Simulation summary

A thin (100)-oriented layer of CsHSe (~10 Å thick, indexed on the ordered crystal's axes, outermost Cs replaced by Tl) was studied in HISS+SOC, where its CBM depth below vacuum equals 2.6 eV. The (100) surface of InCu3Au4Sn4 (space group C2/m) (13.2 Å film) was studied in PBEsol, where its E_surf equals 0.7 J m⁻². Within CAM-B3LYP, BaSrScBiO6 (space group R3) is found to have a calculated bandgap of 6.6 eV. A Hg substitutional on Ga (Hg_Ga) in Sc2Ag3Ga2 (space group C2/m) (1 out of 8) was studied in r2SCAN, where its substitutional energy equals 0.8 eV. Within r2SCAN+SOC, Ta2GaC MAX phase (space group P6_3/mmc) is found to have a density of states within about 0.4 eV of the Fermi energy of 0.342 states/eV per atom. Within HSE06, Ca3Sn2O7 (space group Cmc21) is found to have an E_form of -2.5 eV atom⁻¹. Within PBEsol, a neutral Se vacancy (V_Se) (next to 3 Al) in a sheet of InAlSe3 (45-atom supercell) (remark: doubtful) is found to have a valence band maximum below the vacuum level of 6.2 eV. Within rev-vdW-DF2, a Te substitutional on Ga (Te_Ga) in SC16 GaAs (1 out of 32) (remark: doubtful: it includes the strain energy of another functional's geometry) is found to have a substitutional energy of 1.3 eV.